Q: What does BEEF-vdW give for CuIr₃ in Cmmm?
A: The density of states within about 0.2 eV of the Fermi energy is 1.645 states/eV per atom and the Fermi velocity averaged over the Fermi surface is 3.001 10⁵ m/s.

Q: What does DFT-LDA give for FeCo₂AlC in P4/mmm ((100) in-plane biaxial strain of +2%, no out-of-plane cell relaxation)?
A: The density of states within about 0.2 eV of the Fermi energy is 0.945 states/eV per atom, the spin polarisation in the vicinity of the Fermi level is -28.45 % and the highest spin magnetic moment among all atomic sites is 0.421 μB.

Q: What does r2SCAN+D3(BJ) give for La₂Al₃Ga in Pmm2 (remark: doubtful)?
A: The density of states within about 0.2 eV of the Fermi energy is 0.557 states/eV per atom.

Task: estimate the DFT (PBEsol) result for W₃Ti in Pm3̄n.
Answer: density of states within about 0.2 eV of the Fermi energy 1.072 states/eV per atom, isotropic shear modulus μ (Hill approximation) 98.88 GPa, modulus of elasticity (Hill average) 263.4 GPa, elastic constant C11 508.4 GPa, elastic constant C12 137.7 GPa and elastic constant C44 63.12 GPa